{"compound": "gas-phase dissociative ionization e⁻ + BCl2(NHtBu) → BCl2 + NHtBu⁺ (rearranged) + 2 e⁻", "method": "CCSD(T)//ωB97X-D3(BJ)", "remark": "not checked against measurements", "0 K thermochemical threshold energy [eV]": 10.61}